Computed values

We ran r2SCAN on an O atom (bonded to 3 In and 1 Zn; 2.68 Å from the defect) at an O vacancy holding one H (charge +1; as H on metal; the missing O was bonded to 3 In and 1 Ga; nearest metals In at 2.1 Å, Ga at 2.2 Å, In at 2.3 Å, In at 2.7 Å and Zn at 3.0 Å) in a-InGaZnO (In:Ga:Zn = 4:1:1) (remark: not checked against measurements; a learned potential made the glass; without the cell's charged background, about 0.2 eV higher per unit of positive charge; with the core hole its sign may differ) and found that its initial-state O 1s core-level binding energy shift relative to the O average in the defect-free film is 0.58 eV and its change in the atom's initial-state O 1s binding energy on introducing the defect is 0.16 eV.

We ran r2SCAN+rVV10//rev-vdW-DF2 on cyclo[CCCH2CH2CHCHCH2CH]* on Rh(211) (remark: the same calculation in rev-vdW-DF2 missed its lab check; the slab's lower magnetic state isn't used) and found that its E_form using CH4 gas and H2 gas as references is 6.93 eV.

When C_O-C_O in β-Ga2O3 (charge -1, at a 3-fold site of O, Ci but nearly C2h symmetry) is calculated with PBEsol at r2SCAN's lattice, the bond length r(C–C) in the defect center is 1.466 Å.

When Ruddlesden-Popper Sr2TiO4 with 1 La for Sr and 1 Na for Sr in 4 formula units (lowest arrangement found, stress-free, space group Cm, the ideal Ruddlesden-Popper cell's axes a ≤ b, single domain at 0 K and fixed strain) is calculated with r2SCAN+rVV10 with PBEsol's Born charges and ε∞ (remark: this method missed its lab check; the cell is polar, so this may be a frozen ferroelectric's response), the εr along a between E = −1 and +1 MV/cm is 93.6, the electric-field-induced polarisation in the a direction at 1 MV/cm is 8.20 μC/cm2 and the energy storage density (ESD) for a field of 1 MV/cm parallel to a is 2.63 J/cm³.

We ran HSE06 on C on O's site next to Mg on Hf's site in monoclinic HfO2 [P21/c] (in its lowest form at each charge) (remark: the supercell may bias an open shell's anisotropy; not checked against measurements) and found that its hydrostatic strain-induced shift in formation energy for charge state q = +1 at ΔV/V = -1.5%, with EF at the valence band maximum is -21 meV, its formation enthalpy change of the defect in charge state +1 with -2% equibiaxial strain in the (001) plane, Fermi energy at the valence-band edge is -97 meV, its formation energy change ΔE_form at the VBM for defect charge +1 (uniaxial stress ∥ [100], -1% strain) is 47 meV and its formation energy change ΔE_form at the VBM for defect charge +1 (uniaxial stress ∥ [100], +1% strain) is -50 meV.

When a surface step running in the [011] direction on the (100) facet with aluminum termination of AlRu [Pm-3m] (unreconstructed, one layer high, from the vicinal (3 -1 1) surface with terraces 6.3 Å wide, second lowest-energy edge termination in PBEsol at midway chemical potentials, whose least coordinated atom is Al with 4 neighbours, with 1 more Al atom per period than the crystal and its terraces would have) is calculated with r2SCAN+rVV10 on rescaled PBEsol geometries (remark: such dipoles came out smaller than the few measured ones), the step dipole moment per repeat unit (positive when it reduces the work function) is -0.626 D.

We ran CCSD(T)//ωB97X-D3(BJ) on the gas-phase dissociative electron attachment e⁻ + SiF(OMe)2 → Si(OMe)2 + F⁻ (remark: not checked against measurements) and found that its reaction threshold energy from thermochemistry at 0 K is 1.17 eV.

When a Ga atom (bonded to 5 O at 1.86 to 2.29 Å) in amorphous InGaZnO4 (cooled at 3 K/ps) (defect-free, quenched sample 1) is calculated with HSE06 on r2SCAN geometries (remark: such values missed their lab check; a learned potential made the glass), the C_Q(⁷¹Ga) is 14.0 MHz.

We ran optB88-vdW//rev-vdW-DF2 on the decomposition of surface-bound Mo((CH3)3CN)(N(CH3)2) to adsorbed Mo(N(CH3)2) and (CH3)3CN fragments on the molybdenum (111) surface (remark: this method puts whole depositions too far uphill) and found that its energy change of the surface reaction, each species adsorbed on its own is 0.49 eV.

When the V + Os system (two neutral atoms in free space) (lowest state found, referenced to the free atoms) is calculated with scalar-relativistic MP2 (remark: not checked against measurements), the pair interaction energy at an interatomic distance of 0.35 Å is 6489.2 eV, the pair interaction energy at an interatomic distance of 0.4 Å is 4418.8 eV, the pair interaction energy at an interatomic distance of 0.45 Å is 3084.7 eV, the pair interaction energy at an interatomic distance of 0.5 Å is 2213.0 eV, the pair interaction energy at an interatomic distance of 0.6 Å is 1206.6 eV and the pair interaction energy at an interatomic distance of 0.7 Å is 670.2 eV.

We ran RPBE ΔSCF on r2SCAN+rVV10 geometries on an N atom (bonded to O, and to Ti of the surface) of intact adsorbed NO on bare, unpassivated (100) TiN (adsorption density 0.86 nm⁻²) (remark: not checked against measurements) and found that its N 1s chemical shift from nitrogen bonded to 3 H in the free NH3 molecule, vacuum-referenced by adding the adsorbate-free surface's work function is -5.80 eV.

When an In atom (bonded to 5 O; 2.79 Å from the defect) at an O vacancy (charge +2; the missing O was bonded to 2 In and 2 Zn; nearest metals In at 2.4 Å, Zn at 2.7 Å, In at 2.8 Å, Zn at 3.2 Å and In at 3.6 Å) in a-InGaZnO (In:Ga:Zn = 2:1:2) is calculated with LAK on r2SCAN geometries (remark: such values missed their lab check, which had only other elements; a learned potential made the glass; includes a lasting rearrangement of the glass), the C_Q (e²qQ/h) of ¹¹⁵In is 259 MHz.

When the gas-phase dissociative ionization e⁻ + GaF3(OMe2) → GaF3⁺ + Me2O + 2 e⁻ is calculated with ωB97M-V//ωB97X-D3(BJ) (remark: not checked against measurements), the reaction threshold energy from thermochemistry at 0 K is 15.12 eV.

We ran DD-PBE0 on HSE06 geometries on a Cl_N center in AlN (charge -1, spin 1/2, about Cs symmetry, nucleus: Al with 3 N at 1.89 to 1.99 Å and 1 Cl at 2.31 Å, with the most spin) (remark: the isotropic part lacks core polarization) and found that its ²⁷Al isotropic hyperfine coupling constant is 69.1 MHz and its ²⁷Al dipolar hyperfine coupling b (A∥ = a_iso + 2b) is 11.2 MHz.

When dissociative electron capture by Si2H5(NiPr2) in the gas phase giving NiPr2 + Si2H5⁻ (parent molecule: (diisopropylamino)disilane) is calculated with r2SCAN-D4//ωB97X-D3(BJ) (remark: not checked against measurements), the reaction threshold energy from thermochemistry at 0 K is 1.54 eV.

When the first intermediate in Ge–Si bond rupture by aqueous HF2⁻ attack on a GeH(SiH3)F–SiH3 cluster representing SiGe (3 further explicit waters, etchant at 1 mol/L, associative path; at this point: adduct) is calculated with B3LYP-D4/C-PCM, the distance between the central Ge and the leaving Si is 2.388 Å.

We ran RPBE on InAs [F-43m] (stretched along [100], otherwise unconstrained) and found that its true stress in tension at 1% strain is 0.44 GPa, its true stress in tension at 2.5% strain is 1.14 GPa, its true stress in tension at 5% strain is 2.36 GPa, its true stress in tension at 7.5% strain is 3.64 GPa, its true stress in tension at 10% strain is 4.90 GPa and its true stress in tension at 12.5% strain is 6.16 GPa.

We ran rev-vdW-DF2 on the reaction SiCH3* + H* → CH4* + Si* on Si-terminated NiSi2(111) and found that its C-Si bond length in the transition state (breaking bond) is 2.23 Å, its d(C–H) at the transition state for the incipient bond is 1.37 Å, its absolute value of the transition-state imaginary frequency, frozen slab is 1231 cm^-1, its net adsorbate charge at the transition state from Bader analysis is 0.15 e and its zero-point vibrational energy correction to the forward reaction barrier is -0.10 eV.

When the reaction Hf(NMe2)4 → HfC8H24N4* (in which the surface's N-Si bond parts; Hf(NMe2)4 = tetrakis(dimethylamido)hafnium) on a-Si3N4 with 4.3 NH2/nm² and 4.3 NH/nm² (surface cell area 1.16 nm², p = 10 Pa) is calculated with transition-state theory on r2SCAN+rVV10 (remark: this method missed its lab check on sticking probabilities; its edge-sharing tetrahedra may be unusually reactive; one patch of a glass that a learned potential made; the adsorbed molecule has a nearly broken bond; the slab has a lower form; with estimated vibrations), the log10 of the attempt frequency for reaction from the adsorbed state in s⁻¹ at 250 °C is 13.1 and the log10[k(250 °C)/s⁻¹] for the adsorbed precursor state reacting is 0.8.

When the band of the O-H stretch of weakly hydrogen-bonded OH bonded to Si (one mode per cell) at the reacting site after the step O-H* + SiMe2(NMe2)2 → O-SiMe2(NMe2)* + HNMe2 on hydroxylated (101) face of α-cristobalite SiO2 with 4.9 OH nm⁻² present as single silanols (1.6 nm² surface cell) is calculated with PBEsol (remark: not checked against measurements; the product may have lower forms; rough, from few k-points), the sum of the two in-plane components of the infrared intensity per cell is 470 km/mol.

We ran RPBE//rev-vdW-DF2 on the reaction cyclo[CH(O)CHCHCHCHCH]* → C6H6* + O* on Ir(211) and found that its intrinsic activation energy of the surface step, from the adsorbed reactant is 1.15 eV.

We ran r2SCAN on a V_Pt center in Al2Pt [Fm-3m] and found that its relaxation volume in a 192-site supercell is -5.0 Å3 and its distance from the vacancy to the nearest Al atom is 2.55 Å.

We ran HSE06 on r2SCAN+rVV10 geometries on polar orthorhombic HfO2 (space group Pca2_1) with 3.12% of the cations replaced by Y and 3.12% by Ta (fully relaxed, single Hf30YTaO64 SQS) (remark: not checked against measurements) and found that its computed energy band gap (counting any defect levels) is 5.36 eV.

When the gas-phase dissociative ionization e⁻ + ScEtCl2 → ScCl2⁺ + C2H5 + 2 e⁻ is calculated with r2SCAN-D4//ωB97X-D3(BJ) (remark: not checked against measurements), the reaction threshold energy from thermochemistry at 0 K is 9.75 eV.

We ran scalar-relativistic Hartree-Fock on an isolated pair of neutral Be and Cr atoms (lowest electronic state found, relative to the separate atoms) (remark: not checked against measurements) and found that its pair interaction energy at an interatomic distance of 0.07 Å is 12045.4 eV, its pair interaction energy at an interatomic distance of 0.1 Å is 7101.0 eV, its pair interaction energy at an interatomic distance of 0.125 Å is 4992.5 eV, its pair interaction energy at an interatomic distance of 0.15 Å is 3688.3 eV, its pair interaction energy at an interatomic distance of 0.2 Å is 2183.4 eV and its pair interaction energy at an interatomic distance of 0.25 Å is 1371.3 eV.

When multilayer WSe2 (N = 5) with layer sequence AbA BcB AbA BaB AcA (site letters run upward through the stack, cations lowercase and anions uppercase) is calculated with LDA (remark: not checked against measurements; the LDA lacks long-range dispersion), the per-interface interlayer cohesive energy is 12.68 meV/Å^2.

When the fourth transition state in the aqueous cleavage of the Si-O bond of SiF3-OSiH3 (a cluster model of SiO2) by F⁻ with NH4⁺ (3 further explicit waters, etchant at 1 mol/L, its parts already together, associative path; at this point: Si-O breaks) is calculated with ωB97M-V/SMD//B3LYP-D4, the Si-O WBO (bond to leaving group) is 0.08, the net atomic charge of the silicon centre from intrinsic atomic orbitals is 2.03 e and the charge of the departing O atom in the intrinsic atomic orbital basis is -0.90 e.

When interstitial H near the a-ZrO2/a-Al2O3 interface (d = 2.8 Å from interface 1 into a-ZrO2, bonding: 1 O (q = +1), 2 Zr (q = -1)) is calculated with HSE06 (remark: one site in one model; the H stays a proton, with its electrons on the stack's own atoms; its depth differs with its charge; this method missed its lab check), the U_eff (q = 0) is -1.43 eV.

We ran RPBE//r2SCAN+rVV10 on the reaction Cu* + BCl3(g) → [1 B in Cu's place, with 1 Cl adsorbed]* + CuCl2(g) at a top Cu atom (originally bonded to 3 O) on unpassivated CuO(111) surface (1.39 nm² supercell) (remark: not checked against measurements; its electronic state is in doubt; r2SCAN+rVV10 distorts this crystal's cell) and found that its conversion energy ΔE_conv is -1.31 eV.

When an In atom (bonded to 5 O; 3.96 Å from the defect) at an O vacancy holding one H (charge +1; as H on metal; the missing O was bonded to 2 In, 1 Ga and 1 Zn; nearest metals In at 2.0 Å, In at 2.2 Å, Ga at 2.3 Å, Zn at 2.9 Å and Ga at 3.3 Å) in a-InGaZnO (In:Ga:Zn = 3:1:2) is calculated with LAK on r2SCAN geometries (remark: such values missed their lab check, which had only other elements; a learned potential made the glass), the C_Q (e²qQ/h) of ¹¹⁵In is -235 MHz.

We ran RPBE//r2SCAN+rVV10 on Cl adsorbed on clean NiAl(110), coverage 4.3 nm⁻² (0.92 nm² supercell) (remark: r2SCAN+rVV10 missed its lab check on level shifts) and found that its work function Φ is 4.70 eV and its shift in work function (ΔΦ) caused by the surface modification is 0.08 eV.

When a Nb_Ga center in GaN is calculated with HSE06, the dNN(Nb–N) at q = +2 is 1.94 Å, the displacement of Nb from the lattice site in charge state +2 is 0.04 Å, the dNN(Nb–N) at q = +1 is 1.97 Å, the displacement of Nb from the lattice site in charge state +1 is 0.11 Å, the dNN(Nb–N) at q = 0 is 2.04 Å and the displacement of Nb from the lattice site in charge state 0 is 0.17 Å.